First-principles data

r2SCAN meta-GGA run on SiC in Pnnm, (301) surface finished: surface energy = 2.68 J/m²; vs experiment: SiC (phase not stated): mean surface energy = 2.8 J/m² (ceramic)
r2SCAN meta-GGA run on Nb15VMn15Be in R3m, (0001) surface, no spin finished: surface energy = 3.01 J/m²
r2SCAN meta-GGA run on Mg2PtCu3 in R-3m, (11-20) surface finished: surface energy = 1.50 J/m²
r2SCAN meta-GGA run on BaYHO2 in P4/mmm, (001) surface (remark: may be polar) finished: surface energy = 1.10 J/m²
r2SCAN meta-GGA run on Co₅Ge (0001) surface in P-3m1 finished: surface energy = 1.92 J/m²
r2SCAN+rVV10 run on ordered Mg₀.₇₅Zn₀.₂₅O (210) surface in Pm-3m finished: surface energy = 1.88 J/m²
r2SCAN meta-GGA run on Cd2AuAlS4 in I-42m, (102) surface finished: surface energy = 0.40 J/m²
r2SCAN meta-GGA run on ScCoGa5 in P4/mmm, (102) surface, no spin finished: surface energy = 1.28 J/m²
r2SCAN meta-GGA run on GaCu₂Pd₅ (100) surface in P4/mmm finished: surface energy = 1.49 J/m²
r2SCAN+U+rVV10 run on TlNi₂GeO₇As (0001) surface in P-3 finished: surface energy = 0.19 J/m²
r2SCAN+rVV10 run on CsNO₃ (11-22) surface in P3₁ finished: surface energy = 0.27 J/m²
r2SCAN meta-GGA run on InMg₁₁Se₈S₄ (010) surface in P1 finished: surface energy = 0.50 J/m²